{"compound": "CdGa4P4S", "space_group": "R3m, rhombohedral", "method": "LDA", "remark": "doubtful: it includes the strain energy of another functional's geometry", "formation energy from the elements [eV/atom]": -0.45}
{"compound": "Zr2Ru", "space_group": "P-3m1, trigonal", "method": "GGA-PBEsol", "formation energy from the elements [eV/atom]": -0.30}